r2SCAN+rVV10 predicts that Hg₃S₄Se₂Zn₃ [No. 115] has a G of 20 GPa and an elastic modulus (E) of 54 GPa.
r²SCAN predicts that Sr2SiO4 [P21/c] has a G of 44 GPa and an elastic modulus (E) of 114 GPa.
GGA-PBEsol gives CaCo₂Ru₃Sb₆Ta₂TiV₂ [No. 156] a G of 56 GPa and an elastic modulus (E) of 146 GPa.
r2SCAN+rVV10 gives Os₄Se₅Te₃ [No. 146] a G of 108 GPa and an elastic modulus (E) of 264 GPa.